Computed values

Calculations on interstitial C in V2N (P-31m) (under 1 bar each of CH4 and H2, if no compound forms) with PBEsol on rescaled r²SCAN geometries (remark: not checked against measurements; the lowest interstitial has a host atom off its site, which may take a high barrier to reach; in the undisturbed crystal it would dissolve less, bind to vacancies more strongly and perhaps move faster) yield a log10 of the solubility in C atoms per host atom (100 °C) of -6.4.